crystal; system; functional; remark; thermochemical threshold energy at 0 K [eV]
reaction CoOF2(g) + e⁻ → CoF2(g) + O⁻(g); -; PBE0-D3(BJ)//ωB97X-D3(BJ); not checked against measurements; 0.31
gas-phase ion-pair formation e⁻ + Ru(acac)(CO)2 → Ru(acac)(CO)⁻ + CO⁺ + e⁻; acac: acetylacetonato; PBE0-D3(BJ)//ωB97X-D3(BJ); "not checked against measurements; a ground state's spin is unsure"; 15.25
gas-phase dissociative electron attachment e⁻ + CH2=C=O → CHCO + H⁻; parent molecule: ketene; B2GP-PLYP-D3(BJ)//ωB97X-D3(BJ); not checked against measurements; 3.94
gas-phase ion-pair formation e⁻ + VO(OiPr) → V(OiPr)⁺ + O⁻ + e⁻; -; PBE0-D3(BJ)//ωB97X-D3(BJ); not checked against measurements; 11.16
the gas-phase dissociative ionization e⁻ + GeFI2 → GeI2 + F⁺ + 2 e⁻; -; PBE0-D3(BJ)//ωB97X-D3(BJ); not checked against measurements; 20.83
gas-phase dissociative ionization e⁻ + SiBr(NMe2) → SiBr⁺ + NMe2 + 2 e⁻; -; r2SCAN-D4//ωB97X-D3(BJ); not checked against measurements; 11.18
process SbOCl3(g) + e⁻ → SbOCl2(g) + Cl⁺(g) + 2e⁻; -; r2SCAN-D4//ωB97X-D3(BJ); not checked against measurements; 15.66
process TaCl3I(g) + e⁻ → TaCl3(g) + I⁺(g) + 2e⁻; -; CCSD(T)//ωB97X-D3(BJ); "not checked against measurements; includes a large, rough spin-orbit shift; a ground state's spin is unsure"; 13.08
OH⁺ + GeO + 2e⁻ fragmentation channel of gas-phase GeO(OH) under electron impact; -; r2SCAN-D4//ωB97X-D3(BJ); not checked against measurements; 14.81
gas-phase dissociative ionization e⁻ + FeCp → Fe⁺ + Cp + 2 e⁻; -; ωB97M-V//ωB97X-D3(BJ); "not checked against measurements; a ground state's spin is unsure"; 10.41
OH⁺ + RhF + 2e⁻ fragmentation channel of gas-phase RhF(OH) under electron impact; -; PBE0-D3(BJ)//ωB97X-D3(BJ); not checked against measurements; 16.38
gas-phase ion-pair formation e⁻ + Zr(MeCp)Me(OMe) → Zr(MeCp)Me⁺ + OCH3⁻ + e⁻; -; PBE0-D3(BJ)//ωB97X-D3(BJ); not checked against measurements; 9.14